Simulation summary

r²SCAN+rVV10 gives Mn₂Bi₂Te₅ [No. 164] a magnetic moment of 0.00 Bohr magnetons per atom.
r²SCAN predicts that Sn₁₂As₂P₇ [No. 164] has a magnetic moment of 0.00 Bohr magnetons per atom.
r²SCAN gives OsP3 [P-1] a magnetic moment of 0.00 Bohr magnetons per atom.
r²SCAN+rVV10 gives aluminium thiophosphate [No. 23] a magnetic moment of 0.00 Bohr magnetons per atom.
r²SCAN+rVV10 gives Zr(OH)₂F₂·5H₂O [No. 2] a magnetic moment of 0.00 Bohr magnetons per atom.
r²SCAN+rVV10 predicts that PN2H [P212121] has a magnetic moment of 0.00 Bohr magnetons per atom.
r²SCAN predicts that SnCd₃Rh₄ [No. 229] has a magnetic moment of 0.00 Bohr magnetons per atom.
PBE predicts that CsHfS2 [R-3m] has a magnetic moment of 0.00 Bohr magnetons per atom.
r²SCAN predicts that delafossite CrPdO₂ has a magnetic moment of 0.00 Bohr magnetons per atom.
optB86b-vdW predicts that LiCaN [Pnma] has a magnetic moment of 0.00 Bohr magnetons per atom.
r²SCAN gives AuSrSi₃ [No. 129] a magnetic moment of 0.00 Bohr magnetons per atom.
r²SCAN+rVV10 predicts that Cs3NiGe4 [Pmmn] has a magnetic moment of 0.00 Bohr magnetons per atom.
PBE gives CdY₃Te₄ [No. 221] a magnetic moment of 0.00 Bohr magnetons per atom.
r²SCAN+D3 predicts that yttrium triamide [No. 173] has a magnetic moment of 0.00 Bohr magnetons per atom.
r²SCAN gives InCuLi₂ [No. 216] a magnetic moment of 0.00 Bohr magnetons per atom.
r²SCAN gives Ba3Y(PO4)3 [R3c] a magnetic moment of 0.00 Bohr magnetons per atom.
r²SCAN gives Al₂InY [No. 123] a magnetic moment of 0.00 Bohr magnetons per atom.
r²SCAN predicts that Ga₅As₂PS₃ [No. 25] has a magnetic moment of 0.00 Bohr magnetons per atom.
r²SCAN predicts that Ir₂HfMg [No. 225] has a magnetic moment of 0.00 Bohr magnetons per atom.
r²SCAN predicts that rock-salt YBi [Fm-3m] has a magnetic moment of 0.00 Bohr magnetons per atom.
r²SCAN+rVV10 predicts that rubidium bromate [No. 160] has a magnetic moment of 0.00 Bohr magnetons per atom.
r²SCAN+rVV10 predicts that beta-bismuth(I) iodide [No. 12] has a magnetic moment of 0.00 Bohr magnetons per atom.
r²SCAN predicts that PbLiF₃ [No. 99] has a magnetic moment of 0.00 Bohr magnetons per atom.
r²SCAN predicts that Pd₂PaSrP₂ [No. 164] (remark: the magnetic order is undecided) has a magnetic moment of 0.00 Bohr magnetons per atom.